{"compound": "Ge2Si", "space_group": "I41/amd, No. 141", "method": "DFT (r2SCAN)", "lattice constant a [Å]": 3.952, "lattice constant c [Å]": 16.73}
{"compound": "Mn3Pt12Sn", "space_group": "P4/mmm", "system": "neutral Pt vacancy (site 3 of 5), 32-atom cell", "method": "DFT-PBEsol", "density of states within about 0.4 eV of the Fermi level [states/eV per atom]": 0.788, "spin polarisation near the Fermi level [%]": 31.88, "net spin moment of the cell [μB]": 24.8, "largest spin moment on one atom [μB]": 3.813}
{"compound": "Fe2Co3Ga", "space_group": "C2/m", "method": "MACE-MPA-0 (machine-learned potential)", "elastic Debye temperature [K]": 422.2}
{"compound": "Sc2N", "space_group": "R-3m", "system": "(11-20) surface, 8.0 Å film", "method": "DFT (r2SCAN)", "work function [eV]": 3.16}
{"compound": "CaTiNbIr2", "space_group": "I-4m2, No. 119", "system": "Sc_Ca, sublattice concentration 1/5", "method": "hybrid DFT (HSE06)", "substitution energy [eV]": -0.31}
{"compound": "(001)-oriented Sc4AsSe4 surface", "space_group": "I4/m, No. 87", "system": "5.4 Å thick", "method": "DFT (r2SCAN)", "work function [eV]": 3.61}
{"compound": "LaAg2O4", "space_group": "I41/a, No. 88", "system": "neutral He_i, calculated in a cell of 28 atoms", "method": "HSEsol", "density of states within about 0.4 eV of the Fermi level [states/eV per atom]": 0.295}
{"compound": "Ge5Si2C", "space_group": "Cm, No. 8", "system": "neutral V_C, calculated in a cell of 32 atoms", "method": "DFT (r2SCAN)", "mean outward shift of the defect site's first shell of neighbours [Å]": -0.214, "largest shift of a host atom [Å]": 1.600}
{"compound": "InI2", "space_group": "Pnna", "system": "(001) surface, 5.5 Å film", "method": "DFT-PBEsol", "electron affinity [eV]": 3.91}
{"compound": "(100)-oriented YPdAuAg surface", "space_group": "I-4m2, No. 119", "system": "8.3 Å thick", "method": "DFT (r2SCAN)", "mean distance to the nearest neighbour [Å]": 2.893, "distance between the film's outermost nuclei [Å]": 6.621, "shortest distance between two atoms [Å]": 2.817}
{"compound": "IrPtGe2", "space_group": "P21/m", "method": "BEEF-vdW", "density of states within about 0.2 eV of the Fermi level [states/eV per atom]": 0.167}
{"compound": "Sn5GeN8", "space_group": "R-3m, No. 166", "method": "PET-MAD-S 1.6 (machine-learned potential)", "volume [Å³ per atom]": 12.6}
{"compound": "SrCaPI", "space_group": "R3m, No. 160", "system": "neutral V_Sr, calculated in a cell of 28 atoms", "method": "DFT (LDA)", "calculated widest gap near the Fermi level [eV]": 1.481, "calculated gap between filled and empty levels [eV]": 0.170}
{"compound": "Mg2PtSn", "space_group": "P4/mmm, No. 123", "system": "Al_Pt, sublattice concentration 1/8", "method": "DFT (r2SCAN)", "substitution energy [eV]": 1.89}
{"compound": "Ti5Nb4", "space_group": "Fmmm, No. 69", "method": "hybrid DFT (HSE06)", "calculated band gap [eV]": 0.00}
{"compound": "FePt4Pd", "space_group": "P4/mmm, No. 123", "method": "DFT (LDA)", "density of states within about 0.2 eV of the Fermi level [states/eV per atom]": 1.369, "spin polarisation near the Fermi level [%]": 8.01, "largest spin moment on one atom [μB]": 2.731}